Simulation summary

[r2SCAN] AgMnPtO₆ [C2/c, no. 15]: average Bader volume per Ag atom = 13.9 Å³, average Bader volume per Mn atom = 6.5 Å³, average Bader volume per Pt atom = 11.6 Å³, average Bader volume per O atom = 11.3 Å³
[r2SCAN+rVV10] Sr₅Bi₃F [I4/mcm, no. 140]: average Bader volume per Sr atom = 22.0 Å³, average Bader volume per Bi atom = 58.9 Å³, average Bader volume per F atom = 16.6 Å³
[r2SCAN+rVV10] K₃Ce₃HfS₈ [R3̄m, no. 166]: average Bader volume per K atom = 21.5 Å³, average Bader volume per Ce atom = 20.6 Å³, average Bader volume per Hf atom = 12.6 Å³, average Bader volume per S atom = 34.1 Å³
[r2SCAN] VCrPt₆ [P6̄m2, no. 187]: average Bader volume per V atom = 9.1 Å³, average Bader volume per Cr atom = 9.4 Å³, average Bader volume per Pt atom = 16.7 Å³
[r2SCAN] Ta3Sb [Pm-3n]: average Bader volume per Ta atom = 17.0 Å³, average Bader volume per Sb atom = 22.2 Å³
[r2SCAN+U] Ca₂FeAl₂Si₄BO₁₆ [P1̄, no. 2]: average Bader volume per Ca atom = 12.3 Å³, average Bader volume per Fe atom = 8.2 Å³, average Bader volume per Al atom = 3.2 Å³, average Bader volume per Si atom = 2.8 Å³, average Bader volume per B atom = 1.2 Å³, average Bader volume per O atom = 14.3 Å³
[r2SCAN] Cs₄NaCd₃F₁₂ [Im3̄m, no. 229]: average Bader volume per Cs atom = 31.8 Å³, average Bader volume per Na atom = 8.3 Å³, average Bader volume per Cd atom = 13.4 Å³, average Bader volume per F atom = 15.1 Å³
[r2SCAN] Ni₅GeP [P4/mmm, no. 123]: average Bader volume per Ni atom = 10.7 Å³, average Bader volume per Ge atom = 12.8 Å³, average Bader volume per P atom = 12.5 Å³
[r2SCAN+rVV10] Ra₂MgSb₂ [Ibam, no. 72]: average Bader volume per Ra atom = 36.6 Å³, average Bader volume per Mg atom = 7.7 Å³, average Bader volume per Sb atom = 59.3 Å³
[r2SCAN+U+rVV10] RbMgNiCl₆ [C2, no. 5]: average Bader volume per Rb atom = 28.4 Å³, average Bader volume per Mg atom = 5.4 Å³, average Bader volume per Ni atom = 9.3 Å³, average Bader volume per Cl atom = 30.3 Å³
[r2SCAN] Mg4Pt2InGe [P-6m2]: average Bader volume per Mg atom = 6.6 Å³, average Bader volume per Pt atom = 37.9 Å³, average Bader volume per In atom = 23.3 Å³, average Bader volume per Ge atom = 23.8 Å³
[r2SCAN] Rh5Pt6In [Cmmm]: average Bader volume per Rh atom = 13.9 Å³, average Bader volume per Pt atom = 16.3 Å³, average Bader volume per In atom = 12.8 Å³